Simulation summary

Compound; Case; Functional; Remark; log10 uptake rate on Mo(110) minus log10 uptake rate on SiO₂ at 150 °C; log10 uptake rate on Mo(110) minus log10 uptake rate on SiO₂ at 250 °C; log10 uptake rate on Mo(110) minus log10 uptake rate on SiO₂ at 350 °C
bare Mo(110) surface relative to amorphous SiO₂ with 4.1 OH nm⁻²; "initial uptake of Mo(CO)6 after the inhibitor C6H6 (100 Pa; a full layer wherever it stays), at 10 Pa precursor"; transition-state theory on optB88-vdW//r2SCAN+rVV10 (no better than guessing on published processes); "r2SCAN+rVV10 missed its lab check on sticking probabilities; first steps on ideal surfaces, not a film's selectivity; one patch of a glass that a learned potential made; the slab has a lower form; this approach missed its lab check on selectivity; uptake on Mo(110) is rough"; 0.3; 0.0; -0.2